{"formula": "diffusion of the pair of substitutional O and a vacancy on N sites along the Σ5 (310)[001] symmetric tilt grain boundary in rock-salt TiN", "xc": "DFT (PBEsol)", "remark": "not checked against measurements", "defect segregation energy with respect to bulk TiN (negative = bound) [eV]": -1.04}